First-principles data

crystal  system  method  remark  result
unsupported 6-cation-layer (001) slab cleaved from ferroelectric o-HfO2 (Pca21)  polar axis c, 1×2 cell, with 2 × (OH⁻ added on the positive face and H⁺ added on the negative face), doped with 1 Al for Hf and 1 F for O per 52 Å² cell, dopants in the outermost cation layer at the polarization's negative face  PBEsol on r2SCAN+rVV10 geometries  not checked against measurements  solution energy (taking up corundum and HF and giving off monoclinic HfO2 and H2O) -1.522 eV per Al
unsupported 6-cation-layer (100) slab cleaved from ferroelectric o-ZrO2 (Pca21)  polar axis c, 1×2 cell, bare, doped with 2 Al for Zr and 1 O vacancy per 51 Å² cell, dopants in the second cation layer  PBEsol on r2SCAN+rVV10 geometries  not checked against measurements; the doped film is only metastable  solution energy (taking up corundum and giving off monoclinic ZrO2) 0.748 eV per Al; change on doping in the vacuum-level step (face near the dopants minus far face) -0.11 eV